optB88-vdW gives Ti2Fe3Al in P4/mmm a mean density of states in a window of roughly ±0.2 eV centred on E$_{F}$ of 0.909 states/eV per atom.

HSE12s gives tetragonal Rh$_{3}$IrAl$_{4}$ in P4/mmm, tetragonal (at 2.5 GPa) a mean density of states in a window of roughly ±0.2 eV centred on E$_{F}$ of 0.161 states/eV per atom.

r2SCAN predicts that half-Heusler ErNiSb has a mean density of states in a window of roughly ±0.2 eV centred on E$_{F}$ of 1.986 states/eV per atom, an average electron speed at the Fermi level of 0.163 10⁵ m/s, a spin polarisation in the vicinity of the Fermi level of -99.22 % and a largest local magnetic moment (spin contribution) of 2.946 μ_B.

LDA gives Ni8Zn in I4/mmm (+2% uniaxial strain along [110]) a mean density of states in a window of roughly ±0.2 eV centred on E$_{F}$ of 1.669 states/eV per atom, a spin polarisation in the vicinity of the Fermi level of -63.97 % and a largest local magnetic moment (spin contribution) of 0.469 μ_B.

r2SCAN gives cubic Pd$_{2}$CuSn in Fm$\bar{3}$m, cubic a mean density of states in a window of roughly ±0.2 eV centred on E$_{F}$ of 0.365 states/eV per atom and an average electron speed at the Fermi level of 9.675 10⁵ m/s.

OFR2 predicts that cubic Zr$_{6}$AgSn in Pm$\bar{3}$, cubic has a mean density of states in a window of roughly ±0.2 eV centred on E$_{F}$ of 0.671 states/eV per atom.

HSE06 predicts that tetragonal BaMg$_{2}$Cu$_{3}$ in P4/mmm, tetragonal has a mean density of states in a window of roughly ±0.2 eV centred on E$_{F}$ of 0.345 states/eV per atom.

HSE06 gives LaYP2 in R-3m a mean density of states in a window of roughly ±0.2 eV centred on E$_{F}$ of 0.032 states/eV per atom.